Crystal & Symmetry & System & Theory & Remark & WF [eV] \\
\hline
(110) AlAg$_3$Au$_4$ surface & P4/mmm, no. 123 & t$_{film}$ = 10.5 Å & r²SCAN & - & 4.56 \\
(001) Ga$_4$AgCa surface & C2/m, no. 12 & t$_{film}$ = 15.5 Å & GGA-PBEsol & - & 4.31 \\
Rh2NiGe & Fm-3m & (110) surface, 6.2 Å film & SOGGA & - & 4.86 \\
(10$\bar{1}$0) Sn$_2$Ni$_2$ScLa surface & P$\bar{3}$m1, no. 164 & t$_{film}$ = 11.5 Å & r²SCAN & - & 4.61 \\
CuSrAs & - & (11$\bar{2}$0)-oriented film, ~8 Å thick, indexed on the ordered crystal's axes, outermost As replaced by Bi & r²SCAN & - & 3.20 \\
(100) NiRhP surface & P4/nmm, no. 129 & t$_{film}$ = 6.9 Å & DFT-LDA & - & 5.18 \\
(100) Zn$_5$Ti$_2$Si surface & Pbam, no. 55 & t$_{film}$ = 5.5 Å & rev-vdW-DF2 & - & 3.78 \\
(100) Pd$_3$W surface & Pmmn, no. 59 & t$_{film}$ = 9.0 Å & GGA-PBEsol & - & 5.18 \\
(010) AlCu$_5$Pt$_6$ surface & Cmmm, no. 65 & t$_{film}$ = 5.9 Å & r2SCAN+SOC & - & 5.12 \\
Zn$_3$Au$_2$Sc$_2$ & - & (100)-oriented film, ~9 Å thick, indexed on the ordered crystal's axes, outermost Au replaced by Pt & GGA-PBEsol & - & 3.63 \\
(110) CoV$_{10}$ surface & C2/m, no. 12 & t$_{film}$ = 7.7 Å & OFR2 & - & 4.00 \\
(10$\bar{1}$0) Ni$_3$LaSi$_2$ surface & P6$_3$/mmc, no. 194 & t$_{film}$ = 3.4 Å & r²SCAN & - & 4.20 \\
LiRuO3 & Pnma & (001) surface, 7.5 Å film & r²SCAN & - & 5.84 \\
(100) IrNb surface & Pmma, no. 51 & t$_{film}$ = 20.5 Å & r²SCAN & - & 4.25 \\
(101) AlRh$_5$Ti$_4$ surface & P4/mmm, no. 123 & t$_{film}$ = 11.5 Å & HSE & - & 3.62 \\
RuCuAl3 & I4mm & (110) surface, 8.8 Å film & GGA-PBEsol & - & 4.51 \\
(11$\bar{2}$0) Ni$_4$MgP$_2$ surface & R$\bar{3}$m, no. 166 & t$_{film}$ = 9.4 Å & HSE12 & - & 4.76 \\
(001) AuAsTe surface & Pnma, no. 62 & t$_{film}$ = 8.6 Å & GGA-PBEsol & - & 4.98 \\
(100) RhNb surface & Pmma, no. 51 & t$_{film}$ = 20.4 Å & GGA-PBEsol & - & 4.34 \\
(001) IrSbAs surface & P2$_1$/c, no. 14 & t$_{film}$ = 5.9 Å & HISS & - & 4.73 \\
WMo3Ru4 & P-6m2 & (11-20) surface, 6.9 Å film & r²SCAN & - & 4.15 \\
(11$\bar{2}$0) Sc$_2$SbSe surface & P$\bar{6}$m2, no. 187 & t$_{film}$ = 5.9 Å & r²SCAN & - & 3.91 \\
(110) Zn$_5$ScMg$_4$ surface & P4/mmm, no. 123 & t$_{film}$ = 4.6 Å & r²SCAN & doubtful: the cells may differ in a second way, such as a distortion that only some of them made, so their differences needn't come from the stated change & 3.63 \\
LaCu2P2 & I4/mmm & (100) surface, 11.6 Å film & DFT-LDA & - & 4.29 \\
(010) orthorhombic NiGe surface & - & t$_{film}$ = 5.1 Å & vdW-DF-cx & - & 4.36 \\
(110) Cr$_5$V$_3$ surface & P4/mmm, no. 123 & t$_{film}$ = 6.1 Å & DFT-LDA & - & 4.77 \\
AlNi$_4$ & - & (001)-oriented film, thickness ~7 Å, Ga replacing the outermost Al atoms & GGA-PBEsol & - & 4.91 \\
(101) Ru$_5$NbTa$_2$Ti$_2$ surface & P4/mmm, no. 123 & t$_{film}$ = 12.0 Å & r2SCAN+SOC & - & 3.77 \\
(010) W$_4$Ti$_3$ surface & Fmm2, no. 42 & t$_{film}$ = 11.3 Å & GGA-PBEsol & - & 4.70 \\
(001) Ni$_2$CoTiSi$_2$ surface & P2$_1$/m, no. 11 & t$_{film}$ = 13.9 Å & DFT-LDA & - & 4.73 \\
VTaCSe2 & P3m1 & sheet, 1 layer & DFT-LDA & doubtful & 5.07 \\
BaRh2In & R-3m & (11-20) surface, 11.5 Å film & HISS & - & 3.12 \\